In2Cd in Fm-3m by SevenNet-0 (machine-learned potential) => volume 28.4 Å³ per atom